DFT results

PBEsol gives a neutral Bi-site vacancy in Bi₃Ca₅ (P6₃/mcm) (32-atom simulation cell) a density of states within about 0.4 eV of the Fermi energy of 0.400 states/eV per atom.

HSE06 gives Ga₆IrCa (P4/mmm) a density of states within about 0.4 eV of the Fermi energy of 0.263 states/eV per atom.

r2SCAN predicts that Ra2CuPoO6 (Fm-3m) has a density of states within about 0.4 eV of the Fermi energy of 0.287 states/eV per atom.

r2SCAN predicts that Ga substituting for Ge (5-fold site) in BaPtGe3 (I4mm) (1 in 15) has a density of states within about 0.4 eV of the Fermi energy of 0.331 states/eV per atom.

r2SCAN+SOC gives neutral antisite Pt on the Y sublattice in AlPt₃Y₂Si₄ (P-4m2) (30-atom simulation cell) a density of states within about 0.4 eV of the Fermi energy of 0.291 states/eV per atom.

r2SCAN+SOC predicts that a Hf-on-Sc substitution (12-fold site) in AuPd₂Sc₅ (I4/mcm) (1-in-20 replacement) has a density of states within about 0.4 eV of the Fermi energy of 1.026 states/eV per atom.

PBEsol gives a neutral Ca-on-Au antisite (3-fold site) in Ca2Au3Sn2 (C2/m) (42-atom cell) a density of states within about 0.4 eV of the Fermi energy of 0.336 states/eV per atom.

r2SCAN predicts that ordered W₀.₇₅Mo₁.₂₅N (Pmm2) has a density of states within about 0.4 eV of the Fermi energy of 0.609 states/eV per atom.

r2SCAN gives TaTiC₂ (I4₁/amd) a density of states within about 0.4 eV of the Fermi energy of 0.266 states/eV per atom.

HSE12s gives an O-on-F substitution (2-fold site) in AgBF₅ (P4/n) (2.5% O-doped) a density of states within about 0.4 eV of the Fermi energy of 0.167 states/eV per atom.

r2SCAN gives Sc2ZrNiCu2Ga3 (Amm2) a density of states within about 0.4 eV of the Fermi energy of 0.469 states/eV per atom.

OFR2 predicts that a Re-on-Mo substitution (site 2 of 3) in Mo₆VNb (P4/mmm) (1-in-24 replacement) has a density of states within about 0.4 eV of the Fermi energy of 0.533 states/eV per atom.

r2SCAN predicts that a Sb-on-Si substitution (site 2 of 3) in Fe₁₁Si₅ (Pm-3m) (1-in-10 replacement) (remark: doubtful: the cell isn't fully relaxed) has a density of states within about 0.4 eV of the Fermi energy of 0.760 states/eV per atom, a degree of spin polarisation around E_F of -32.14 %, a net spin magnetic moment per cell of 41.24 μ_B and a max. atomic spin moment m_s of 2.729 μ_B.

rev-vdW-DF2 predicts that a neutral Hf-on-Zr antisite (site 2 of 3) in HfZr3WC5 (R3m) (30-atom cell) (remark: doubtful: the cells may differ in a second way, such as a distortion that only some of them made, so their differences needn't come from the stated change) has a density of states within about 0.4 eV of the Fermi energy of 0.217 states/eV per atom.

r2SCAN+rVV10 gives a Cr-on-Mn substitution in AlMnNb₆ (Pm-3) (1-in-4 replacement) a density of states within about 0.4 eV of the Fermi energy of 0.739 states/eV per atom.

GAM predicts that a neutral Cu vacancy in NbRh2Cu (P4/mmm) (32-atom cell) has a density of states within about 0.4 eV of the Fermi energy of 0.309 states/eV per atom.

HSE06 gives a neutral S interstitial in Cu5Si2S7 (C2) (28-atom cell) a density of states within about 0.4 eV of the Fermi energy of 0.300 states/eV per atom.

PBEsol gives Ni substituting for Cu in CsNpCuS3 (Cmcm) (1 in 6) (remark: doubtful) a density of states within about 0.4 eV of the Fermi energy of 0.984 states/eV per atom, a degree of spin polarisation around E_F of 99.07 %, a net spin magnetic moment per cell of 17 μ_B and a max. atomic spin moment m_s of 2.901 μ_B.

PBEsol gives AlCu₄ (P2₁3) a density of states within about 0.4 eV of the Fermi energy of 0.285 states/eV per atom.

r2SCAN predicts that S substituting for B in AlB2-type NbB2 (P6/mmm) (1 in 16) has a density of states within about 0.4 eV of the Fermi energy of 0.396 states/eV per atom.

PBEsol gives neutral antisite As on the Au sublattice in AuTi₄C₂As (P-6m2) (32-atom simulation cell) a density of states within about 0.4 eV of the Fermi energy of 0.620 states/eV per atom.

rev-vdW-DF2 gives a neutral Si self-interstitial in ZnPt₃Ca₂Si₄ (P-4m2) (40-atom simulation cell) a density of states within about 0.4 eV of the Fermi energy of 0.368 states/eV per atom.

PBEsol gives Fe6Co2PdNi3 (P2/m) (remark: doubtful) a density of states within about 0.4 eV of the Fermi energy of 1.048 states/eV per atom and a degree of spin polarisation around E_F of -28.50 %.

HSE06 gives neutral antisite Ti on the Ta sublattice in AlTaTi₆C₄ (P-6m2) (48-atom simulation cell) a density of states within about 0.4 eV of the Fermi energy of 0.346 states/eV per atom.

v2-sregTM predicts that Sb substituting for Si (site 3 of 3) in Nb2Si3C5 (P3m1) (16.7% Sb) has a density of states within about 0.4 eV of the Fermi energy of 0.279 states/eV per atom.

PBEsol predicts that a Li-on-Zn substitution (4-fold site) in Zn₃AgAu₄Ba₂ (C222) (1-in-9 replacement) has a density of states within about 0.4 eV of the Fermi energy of 0.402 states/eV per atom.

r2SCAN+rVV10 gives a Mg-on-Mn substitution in Pt₃MnY₂Si₄ (P-4m2) (1-in-4 replacement) a density of states within about 0.4 eV of the Fermi energy of 0.352 states/eV per atom, a degree of spin polarisation around E_F of 2.48 %, a net spin magnetic moment per cell of 10.64 μ_B and a max. atomic spin moment m_s of 3.581 μ_B.

r2SCAN+rVV10 predicts that Ca2Au4AgAl3 (C222) has a density of states within about 0.4 eV of the Fermi energy of 0.386 states/eV per atom.

OFR2 gives a neutral Hf-site vacancy in Nb₂HfTi₂C₅ (R3m) (40-atom simulation cell) a density of states within about 0.4 eV of the Fermi energy of 0.282 states/eV per atom.

PBEsol gives a neutral Au-site vacancy in ZnAu₂Mg₄ (R-3m) (28-atom simulation cell) a density of states within about 0.4 eV of the Fermi energy of 0.336 states/eV per atom.

r2SCAN gives a Cd-on-Cu substitution (next to 4 Ag, 4 Co and 4 Cu) in Cu₃AgCo (I4mm) (1-in-15 replacement) a density of states within about 0.4 eV of the Fermi energy of 0.444 states/eV per atom, a degree of spin polarisation around E_F of -43.62 %, a net spin magnetic moment per cell of 8.676 μ_B and a max. atomic spin moment m_s of 1.845 μ_B.

r2SCAN+SOC gives a Sb-on-Ge substitution in YGe (Pnma) (1-in-16 replacement) a density of states within about 0.4 eV of the Fermi energy of 0.439 states/eV per atom.